## AgSn [Pmma], on the lattice of AgAl
HSEsol+SOC results
calculated electronic band gap: 0.0 eV